{"formula": "(010)-oriented orthorhombic K16Cd8OTe15 surface", "sg": "Pmn2_1", "xc": "the study of a molecule's splitting in DFT (r2SCAN, on a path from the gas that only a learned potential relaxed)", "remark": "on (010)", "r²SCAN barrier height Eb for dissociative chemisorption of gaseous H2O [eV]": 0.00}
{"formula": "(0001)-oriented rhombohedral Fe3Ni18Al2B6 surface", "sg": "R-3m", "xc": "DFT-r2SCAN", "remark": "on (0001), next to Ni", "r²SCAN barrier height Eb for dissociative chemisorption of gaseous H2O [eV]": 0.24, "DFT-r2SCAN reaction barrier for H2O dissociation from the adsorbed molecular precursor [eV]": 0.88, "ETS(H2O dissociation, r²SCAN) [eV]": 0.24, "EFS(H2O dissociation, adjacent fragments, r²SCAN) [eV]": -0.55}
{"formula": "Ta9Zn2", "sg": "P-1", "case": "(001) surface", "xc": "DFT-r2SCAN", "remark": "on (001), nearest to Zn", "r²SCAN barrier height Eb for dissociative chemisorption of gaseous H2O [eV]": 0.38, "DFT-r2SCAN reaction barrier for H2O dissociation from the adsorbed molecular precursor [eV]": 0.80, "ETS(H2O dissociation, r²SCAN) [eV]": 0.38}
{"formula": "(0001)-oriented rhombohedral Au3Ti6N4 surface", "sg": "R3m", "xc": "DFT-r2SCAN", "remark": "on the second side of (0001), next to Au", "r²SCAN barrier height Eb for dissociative chemisorption of gaseous H2O [eV]": 1.61, "DFT-r2SCAN reaction barrier for H2O dissociation from the adsorbed molecular precursor [eV]": 1.87, "ETS(H2O dissociation, r²SCAN) [eV]": 1.61}
{"formula": "(001)-oriented tetragonal Ni3Be2 surface", "sg": "I4/mmm", "xc": "DFT-r2SCAN", "remark": "on the first side of (001), with the saddle 0.09 eV below the gas", "r²SCAN barrier height Eb for dissociative chemisorption of gaseous H2O [eV]": 0.00}
{"formula": "(001)-oriented monoclinic Sc5Se6S2 surface", "sg": "P2_1", "xc": "DFT-r2SCAN", "remark": "on (001), with the saddle 0.46 eV below the gas", "r²SCAN barrier height Eb for dissociative chemisorption of gaseous H2O [eV]": 0.00}
{"formula": "(0001)-oriented rhombohedral CaBi12BeTe21 surface", "sg": "R3", "xc": "DFT-r2SCAN", "remark": "on the first side of (0001), O next to Be, H to Te", "r²SCAN barrier height Eb for dissociative chemisorption of gaseous H2O [eV]": 0.50, "DFT-r2SCAN reaction barrier for H2O dissociation from the adsorbed molecular precursor [eV]": 0.96, "ETS(H2O dissociation, r²SCAN) [eV]": 0.5, "EFS(H2O dissociation, adjacent fragments, r²SCAN) [eV]": 0.03}
{"formula": "(001)-oriented monoclinic Ta7Nb2Au4C6 surface", "sg": "P2/m", "xc": "DFT-r2SCAN", "remark": "on (001), next to Au", "r²SCAN barrier height Eb for dissociative chemisorption of gaseous H2O [eV]": 1.23, "DFT-r2SCAN reaction barrier for H2O dissociation from the adsorbed molecular precursor [eV]": 1.51, "ETS(H2O dissociation, r²SCAN) [eV]": 1.23, "EFS(H2O dissociation, adjacent fragments, r²SCAN) [eV]": 0.46}
{"formula": "(0001)-oriented rhombohedral Hf3Au2N2 surface", "sg": "R-3m", "xc": "DFT-r2SCAN", "remark": "on (0001), next to Au", "r²SCAN barrier height Eb for dissociative chemisorption of gaseous H2O [eV]": 1.23, "DFT-r2SCAN reaction barrier for H2O dissociation from the adsorbed molecular precursor [eV]": 1.53, "ETS(H2O dissociation, r²SCAN) [eV]": 1.23, "EFS(H2O dissociation, adjacent fragments, r²SCAN) [eV]": 0.62}
{"formula": "(001)-oriented monoclinic Ti6Ta3Pb4C6Sb2 surface", "sg": "C2/m", "xc": "DFT-r2SCAN", "remark": "on (001), next to Pb", "r²SCAN barrier height Eb for dissociative chemisorption of gaseous H2O [eV]": 1.90, "DFT-r2SCAN reaction barrier for H2O dissociation from the adsorbed molecular precursor [eV]": 2.02, "ETS(H2O dissociation, r²SCAN) [eV]": 1.90, "EFS(H2O dissociation, adjacent fragments, r²SCAN) [eV]": 1.88}
{"formula": "(001)-oriented orthorhombic W6GeSi surface", "sg": "Pmma", "xc": "DFT-r2SCAN", "remark": "on (001)", "r²SCAN barrier height Eb for dissociative chemisorption of gaseous H2O [eV]": 0.00}
{"formula": "(001)-oriented tetragonal Ta2RhAu surface", "sg": "P4/nmm", "xc": "DFT-r2SCAN", "remark": "on (001), next to Au", "r²SCAN barrier height Eb for dissociative chemisorption of gaseous H2O [eV]": 1.24, "DFT-r2SCAN reaction barrier for H2O dissociation from the adsorbed molecular precursor [eV]": 1.50, "ETS(H2O dissociation, r²SCAN) [eV]": 1.24, "EFS(H2O dissociation, adjacent fragments, r²SCAN) [eV]": 0.62}
{"formula": "(010)-oriented orthorhombic Ta2AuB surface", "sg": "Cmcm", "xc": "DFT-r2SCAN", "remark": "on (010), O next to Ta, H to Au", "r²SCAN barrier height Eb for dissociative chemisorption of gaseous H2O [eV]": 0.76, "DFT-r2SCAN reaction barrier for H2O dissociation from the adsorbed molecular precursor [eV]": 1.10, "ETS(H2O dissociation, r²SCAN) [eV]": 0.76}
{"formula": "Fe2Co4Pt9Al", "sg": "P4/mmm", "case": "(114) surface", "xc": "DFT-r2SCAN", "remark": "on (114), with the saddle 0.15 eV below the gas", "r²SCAN barrier height Eb for dissociative chemisorption of gaseous H2O [eV]": 0.00}
{"formula": "(10-10)-oriented Ti2InN MAX phase surface", "xc": "DFT-r2SCAN", "remark": "on (10−10), with the saddle 0.34 eV below the gas", "r²SCAN barrier height Eb for dissociative chemisorption of gaseous H2O [eV]": 0.00}
{"formula": "(010)-oriented orthorhombic Sc9Rh12Hg5 surface", "sg": "Cmmm", "xc": "DFT-r2SCAN", "remark": "on (010), O nearest to Hg, H to Rh", "r²SCAN barrier height Eb for dissociative chemisorption of gaseous H2O [eV]": 1.58, "DFT-r2SCAN reaction barrier for H2O dissociation from the adsorbed molecular precursor [eV]": 1.74, "ETS(H2O dissociation, r²SCAN) [eV]": 1.58}
{"formula": "(110)-oriented cubic Ni5Cu2Zn6 surface", "sg": "I-43m", "xc": "DFT-r2SCAN", "remark": "on (110), next to Ni", "r²SCAN barrier height Eb for dissociative chemisorption of gaseous H2O [eV]": 0.20, "DFT-r2SCAN reaction barrier for H2O dissociation from the adsorbed molecular precursor [eV]": 0.74, "ETS(H2O dissociation, r²SCAN) [eV]": 0.2, "EFS(H2O dissociation, adjacent fragments, r²SCAN) [eV]": -1.12}